crystal	case	functional	remark	a_iso(¹¹B) [MHz]	dipolar hyperfine coupling T of ¹¹B (A∥ = a_iso + 2T) [MHz]
h-BN	Be–Al complex (BeB–AlB), at the measured lattice, charge +1, spin 1, about C1 symmetry, nucleus: B with 3 N at 1.42 to 1.44 Å, 1.42 Å from the atom with the most spin	HSE06	in a test radical the isotropic part was over 25% off the all-electron value	-11.7	1.95